DFT results

Sr2CaMoO6 in Fm-3m | DFT-r2SCAN | Mo–O nearest-neighbor distance: 1.91 Å | Ca–O nearest-neighbor distance: 2.22 Å | Sr–O nearest-neighbor distance: 2.92 Å
Rb2AgVS4 in Fddd | r2SCAN+rVV10 and r2SCAN | electron Fröhlich coupling constant: 5.85 | Fröhlich coupling constant α for holes: 3.05 | stabilisation energy of the hole polaron: 60 meV | effective mass of the hole polaron: 2.7 mₑ | effective LO phonon energy ħω_LO: 19 meV
MgMnV(PO4)2F2 in P-1, at 300 K | r2SCAN+U | frequency ω at which the normalized cumulative κL reaches 50%: 86 cm⁻¹ | frequency ω at which the normalized cumulative κL reaches 90%: 246 cm⁻¹
Bi₃InSn₂Se₈ in #12 | r2SCAN + SOC (remark: The undoped crystal's own electrons and holes change the coefficient by 10 μV/K or more up to 10²⁰ per cm³ at 300 K, up to 10²⁰ at 600 K and up to 10²¹ at 900 K, and the second set's often at heavier doping and lower temperature too. Those values, of which some even have their sign reversed, hang on the gap, and on giving electrons and holes the same relaxation time. r2SCAN usually makes a gap too narrow. HSE06 gives these bands a gap of 0.08 eV) | intrinsic conductivity per unit relaxation time (σ/τ) along the best-conducting principal axis at T = 300 K: 2.4 ×10¹⁸ per Ω m s | intrinsic conductivity per unit relaxation time (σ/τ) along the best-conducting principal axis at T = 600 K: 7.3 ×10¹⁸ per Ω m s | intrinsic conductivity per unit relaxation time (σ/τ) along the best-conducting principal axis at T = 900 K: 13 ×10¹⁸ per Ω m s | second-largest principal value of intrinsic σ/τ at 300 K: 1.4 ×10¹⁸ per Ω m s | second-largest principal value of intrinsic σ/τ at 600 K: 4.0 ×10¹⁸ per Ω m s | second-largest principal value of intrinsic σ/τ at 900 K: 6.4 ×10¹⁸ per Ω m s
RbSc5Te8 in C2/m | r2SCAN + SOC (remark: The undoped crystal's own electrons and holes change the coefficient by 10 μV/K or more up to 10¹⁹ per cm³ at 600 K and up to 10¹⁹ at 900 K, and the second set's often at heavier doping and lower temperature too. Those values hang on the gap, and on giving electrons and holes the same relaxation time. r2SCAN usually makes a gap too narrow. HSE06 gives these bands a gap of 0.71 eV) | S (undoped, 300 K): 245 μV K⁻¹ | S (undoped, 600 K): 133 μV K⁻¹ | S (undoped, 900 K): 97 μV K⁻¹
RbEu₂Br₅ in #140 | r2SCAN+rVV10 (remark: without LO-TO splitting) | highest-frequency Γ mode without LO–TO splitting: 152 cm⁻¹
AgCuS in #63, n-type conduction | HSE06 + SOC | largest ratio of power factor to scattering time at 300 K with a thermopower of at least 100 μV/K in magnitude: 23 ×10¹⁰ W/(m K² s)
Rb₂LaNb₂O₇Cl in #123, n-type conduction | r2SCAN + SOC | S at carrier concentration 1e+18 cm⁻³ and T = 300 K: -494 μV K⁻¹ | S at carrier concentration 1e+19 cm⁻³ and T = 300 K: -298 μV K⁻¹ | S at carrier concentration 1e+20 cm⁻³ and T = 300 K: -119 μV K⁻¹ | S at carrier concentration 1e+21 cm⁻³ and T = 300 K: -16 μV K⁻¹